Calculated properties

Q: What does HSE give for C replacing O, plus added H, near the interface of an amorphous SiO₂ layer on amorphous InGaZnO₄ (2.2 Å into the amorphous InGaZnO4 from interface 2) (remark: one site in one model; includes a wider rearrangement of the stack; an unsure charge correction; the passivant doesn't stay bonded at the defect; not checked against measurements)?
A: The binding energy (positive if bound) relative to interstitial H 6.0 Å into the amorphous InGaZnO4 (Fermi level at the VBM of amorphous InGaZnO4) is -0.43 eV, the binding energy (positive if bound) relative to interstitial H 6.0 Å into the amorphous InGaZnO4 (Fermi level at mid-gap of amorphous InGaZnO4) is -0.43 eV and the binding energy (positive if bound) relative to interstitial H 6.0 Å into the amorphous InGaZnO4 (Fermi level at the CBM of amorphous InGaZnO4) is -0.43 eV.